When the gas-phase dissociation AuMe(NH3) → AuMe + NH3 is calculated with B2GP-PLYP-D3(BJ)//ωB97X-D3(BJ) (remark: not checked against measurements), the bond dissociation energy at 0 K is 1.25 eV.

We ran PBE0-D3(BJ)//ωB97X-D3(BJ) on bond scission in a free HN<sub>3</sub> molecule to form N<sub>2</sub> and NH (parent molecule: hydrazoic acid) (remark: not checked against measurements) and found that its bond dissociation energy at 0 K is 1.00 eV.

When the gas-phase dissociation Ni(CO)2(PH3) → Ni(CO)(PH3) + CO is calculated with ωB97M-V//ωB97X-D3(BJ) (remark: not checked against measurements), the bond dissociation energy at 0 K is 1.36 eV.

When the gas-phase dissociation Si(OMe)3(OAc) → Si(OMe)2(OAc) + OCH3 is calculated with ωB97M-V//ωB97X-D3(BJ) (remark: not checked against measurements), the bond dissociation energy at 0 K is 4.97 eV.

When bond scission in a free InH(NH<sub>2</sub>) molecule to form InH and NH<sub>2</sub> is calculated with CCSD(T)//ωB97X-D3(BJ) (remark: not checked against measurements), the bond dissociation energy at 0 K is 1.61 eV.

We ran PBE0-D3(BJ)//ωB97X-D3(BJ) on the gas-phase dissociation n-C5H12 → CH3CHCH2CH2CH3 + H (parent molecule: pentane) (remark: not checked against measurements) and found that its bond dissociation energy at 0 K is 3.99 eV.

When the gas-phase dissociation GeH2(OH)2 → GeH(OH)2 + H is calculated with B2GP-PLYP-D3(BJ)//ωB97X-D3(BJ) (remark: not checked against measurements), the bond dissociation energy at 0 K is 3.45 eV.

When the reaction IrCl(NH₂)(g) → Ir(NH₂)(g) + Cl(g) is calculated with ωB97M-V//ωB97X-D3(BJ) (remark: not checked against measurements; a ground state's spin is unsure), the bond dissociation energy at 0 K is 3.86 eV.

We ran ωB97M-V//ωB97X-D3(BJ) on the gas-phase dissociation IrCp(py) → IrCp + pyridine (py: pyridine) (remark: not checked against measurements) and found that its bond dissociation energy at 0 K is 3.53 eV.

When gas-phase RuOBr<sub>4</sub> fragmenting into RuBr<sub>4</sub> and atomic oxygen is calculated with B2GP-PLYP-D3(BJ)//ωB97X-D3(BJ) (remark: not checked against measurements), the bond dissociation energy at 0 K is 3.87 eV.

We ran CCSD(T)//ωB97X-D3(BJ) on gas-phase CoH<sub>2</sub>F fragmenting into CoHF and atomic hydrogen (remark: not checked against measurements; some of this molecule's thresholds have a large triples correction; a ground state's spin is unsure; a species has a lower, rearranged form) and found that its bond dissociation energy at 0 K is 0.93 eV.

When the gas-phase dissociation InMe2(GeH3) → InMe(GeH3) + CH3 is calculated with PBE0-D3(BJ)//ωB97X-D3(BJ) (remark: not checked against measurements), the bond dissociation energy at 0 K is 2.56 eV.

We ran B2GP-PLYP-D3(BJ)//ωB97X-D3(BJ) on the gas-phase dissociation Hthd → (CH3)3CC(OH)CHCO + tBu (parent molecule: 2,2,6,6-tetramethyl-3,5-heptanedione (enol)) (remark: not checked against measurements) and found that its bond dissociation energy at 0 K is 3.50 eV.

When the reaction LuBr(g) → Lu(g) + Br(g) is calculated with PBE0-D3(BJ)//ωB97X-D3(BJ) (remark: not checked against measurements; includes a large, rough spin-orbit shift; an atom's spin-orbit lowering may be too small), the bond dissociation energy at 0 K is 4.84 eV.

When the gas-phase dissociation PH2(NHMe) → PH2 + NHMe is calculated with B2GP-PLYP-D3(BJ)//ωB97X-D3(BJ) (remark: not checked against measurements), the bond dissociation energy at 0 K is 2.99 eV.

We ran B2GP-PLYP-D3(BJ)//ωB97X-D3(BJ) on the gas-phase dissociation InCl3(NMe3) → InCl2(NMe3) + Cl (remark: not checked against measurements) and found that its bond dissociation energy at 0 K is 4.06 eV.

We ran CCSD(T)//ωB97X-D3(BJ) on the gas-phase dissociation AlMe3(CO) → AlMe2(CO) + CH3 (remark: not checked against measurements) and found that its bond dissociation energy at 0 K is 3.16 eV.

We ran B2GP-PLYP-D3(BJ)//ωB97X-D3(BJ) on the gas-phase dissociation TaCl4(StBu) → TaCl3(StBu) + Cl (remark: not checked against measurements) and found that its bond dissociation energy at 0 K is 3.60 eV.

We ran B2GP-PLYP-D3(BJ)//ωB97X-D3(BJ) on the reaction RhFCl₂(g) → RhCl₂(g) + F(g) (remark: not checked against measurements) and found that its bond dissociation energy at 0 K is 2.91 eV.

We ran ωB97M-V//ωB97X-D3(BJ) on the gas-phase dissociation MgH(OMe) → MgH + OCH3 (remark: not checked against measurements) and found that its bond dissociation energy at 0 K is 4.16 eV.

We ran B2GP-PLYP-D3(BJ)//ωB97X-D3(BJ) on the gas-phase dissociation MnCp(NH2) → Mn(NH2) + Cp (remark: not checked against measurements; a ground state's spin is unsure) and found that its bond dissociation energy at 0 K is 3.43 eV.

When the dissociation of gaseous Mg(SH) into Mg and SH is calculated with B2GP-PLYP-D3(BJ)//ωB97X-D3(BJ) (remark: not checked against measurements), the bond dissociation energy at 0 K is 2.01 eV.

We ran B2GP-PLYP-D3(BJ)//ωB97X-D3(BJ) on the gas-phase dissociation Ni(EtCp)H → Ni(EtCp) + H (remark: not checked against measurements) and found that its bond dissociation energy at 0 K is 2.25 eV.

When gas-phase SeOCl fragmenting into SeO and atomic chlorine is calculated with ωB97M-V//ωB97X-D3(BJ) (remark: not checked against measurements), the bond dissociation energy at 0 K is 2.29 eV.